[r2SCAN+rVV10] vacancy-ordered double perovskite Rb2HfCl6 (Fm-3m): formation energy per atom = -2.36 eV atom⁻¹
[r2SCAN] Ca2Ga2Sb (No. 166): formation energy per atom = -0.75 eV atom⁻¹